Cu₄Hf₇S₁₆ (space group No. 160); r2SCAN; cohesive energy including spin-orbit coupling 5.34 eV atom⁻¹
Ca₃Mg₅ (space group No. 65); r2SCAN; D(EF) 0.66 per eV per atom
AlIr₂Zr₂ (space group No. 71); r2SCAN (remark: metallic, and in good metals electrons carry most of the heat); Pugh's ratio B/G 3.49; longitudinal wave velocity 4.84 km s⁻¹; shear wave velocity 2.20 km s⁻¹; average sound velocity 2.48 km s⁻¹; Debye temperature θD 282 K; κL,min 0.75 W/(m K)
Rh2PtAl (space group Cmmm); r2SCAN; Rh–Al nearest-neighbor distance 2.68 angstrom; Rh–Pt nearest-neighbor distance 2.68 angstrom
AsIrLaO (space group No. 129); r2SCAN; number of electrons in occupied 4s states per As atom 1.6; arsenic 4s band centre (filled states only, Fermi level at zero) -12.51 eV; number of electrons in occupied 4p states per As atom 3.4; arsenic 4p band centre (filled states only, Fermi level at zero) -4.97 eV; number of electrons in occupied 2p states per O atom 4.7; oxygen 2p band centre (filled states only, Fermi level at zero) -4.46 eV
LaV2Ir2 (space group I4/mmm); r2SCAN; number of electrons in occupied 5d states per La atom 2.3; lanthanum 5d band centre (filled states only, Fermi level at zero) -2.55 eV; number of electrons in occupied 4f states per La atom 0.2; lanthanum 4f band centre (filled states only, Fermi level at zero) -2.19 eV; number of electrons in occupied 3d states per V atom 3.8; vanadium 3d band centre (filled states only, Fermi level at zero) -2.38 eV
Y2ZnAs (space group Amm2); r2SCAN; Vzz at the Zn nucleus 4.22 ×10²¹ V/m²; Zn quadrupolar asymmetry parameter ηQ 0.90; magnitude of the Zn quadrupole coupling constant 12.4 MHz; position of the highest-frequency peak in the zinc NQR spectrum 3.34 MHz; Vzz at the As nucleus -5.39 ×10²¹ V/m²; As quadrupolar asymmetry parameter ηQ 0.47
SrCu₂SnSe₄ (copper strontium tin selenide) (space group No. 23); r2SCAN with spin–orbit coupling; r2SCAN+SOC band gap 0.40 eV